DFT results

According to r2SCAN+rVV10, a freestanding anatase (I41/amd) TiO$_{2}$ (101) slab with 6 cation layers (dopants in the second cation layer: 1 Ge for Ti in a bare 2×1 cell of 39 Å²) (remark: not checked against measurements) has an average effective coordination number of Ge of 6.0, an average nearest-neighbor bond length of Ge of 1.888 Å, an average net Bader charge per Ge atom of 2.58 e and an average change in the vectors between bonded atoms far from any dopant of 0.01 Å.